Simulation summary

Formula  Symmetry  Method  Result  measured
Sr2Bi2Te5  P-3m1  r²SCAN+rVV10  mass density 6.30 g/cm³; signed distance to the hull of all other phases (positive above) 37 meV per atom; cohesive energy per atom 3.39 eV atom⁻¹  -
Ba3Ca  P63/mmc  r2SCAN  mass density 3.11 g/cm³; cohesive energy per atom 2.09 eV atom⁻¹; electronic density of states at the Fermi level N(EF) 0.60 per eV per atom  -
Rh2TaGa  Fm-3m  r2SCAN  mass density 12.73 g/cm³; signed distance to the hull of all other phases (positive above) 125 meV per atom; cohesive energy per atom 5.98 eV atom⁻¹; electronic density of states at the Fermi level N(EF) 0.92 per eV per atom  -
Ba2ZnAs2  Ibam  r²SCAN+rVV10  mass density 5.39 g/cm³; signed distance to the hull of all other phases (positive above) -57 meV per atom; cohesive energy per atom 3.62 eV atom⁻¹  -
NiInF6  R-3  r2SCAN  mass density 4.66 g/cm³; signed distance to the hull of all other phases (positive above) 41 meV per atom; cohesive energy per atom 3.85 eV atom⁻¹  -
D8m pentamolybdenum trisilicide  -  r²SCAN+rVV10  mass density 8.28 g/cm³; signed distance to the hull of all other phases (positive above) -26 meV per atom; cohesive energy per atom 5.97 eV atom⁻¹; electronic density of states at the Fermi level N(EF) 0.49 per eV per atom  density 8.1 g/cm³ (tetragonal)
BiGaO3  Pcca  r2SCAN  mass density 7.80 g/cm³; signed distance to the hull of all other phases (positive above) 16 meV per atom; cohesive energy per atom 4.41 eV atom⁻¹  -
MgZrO3  R-3  r2SCAN  mass density 4.68 g/cm³; signed distance to the hull of all other phases (positive above) 70 meV per atom; cohesive energy per atom 6.55 eV atom⁻¹  -
Ba4In2Te2Se5  P4/mbm  r²SCAN+rVV10  mass density 5.65 g/cm³; signed distance to the hull of all other phases (positive above) -13 meV per atom; cohesive energy per atom 4.24 eV atom⁻¹  -
K3DyAs2S8  C2/c  HSE06+D3  mass density 3.19 g/cm³; signed distance to the hull of all other phases (positive above) 3 meV per atom  -
Ca5B3N6  Im-3m  r2SCAN  mass density 2.66 g/cm³; signed distance to the hull of all other phases (positive above) 41 meV per atom; cohesive energy per atom 5.39 eV atom⁻¹; electronic density of states at the Fermi level N(EF) 0.38 per eV per atom  -
ScMoO4  P-1  r2SCAN  mass density 4.95 g/cm³; cohesive energy per atom 6.30 eV atom⁻¹  -